Simulation summary

According to rev-vdW-DF2, Ru(CH2CHCCH2)/Ru(10-15) (remark: this method missed its lab check) has a formation energy E_f with respect to solid ruthenium and gaseous CH4 and H2 of 2.95 eV.